[harmonic transition-state theory on optB88-vdW//rev-vdW-DF2] elementary step *N2H4 → 2 *NH2 on Mo(110) in the presence of 7.1 preadsorbed NH species per nm², 1.12 nm² cell (remark: the same calculation in rev-vdW-DF2 missed its lab check on clean surfaces' barriers; the layer has a lower arrangement that the search missed; the search may have missed a lower arrangement of the layer; any barrier to entering the layer is left out): log10 of the reaction probability per collision from the gas (300 °C, if the layer doesn't block it) = 0.0